DFT results

crystal; case; method; remark; Ti segregation energy relative to the film centre (negative if favourable) [eV per Ti]
a free-standing (111) film of 6 cation layers cut from polar orthorhombic (Pca21) ZrO2; polar axis c, with 1 × (OH⁻ added on the positive face and H⁺ added on the negative face), doped with 1 Ti for Zr per 46 Å² cell, dopants in the outermost cation layer at the polarization's positive face; r2SCAN on r2SCAN+rVV10 geometries; the same calculation in r2SCAN+rVV10 missed its lab check; -0.324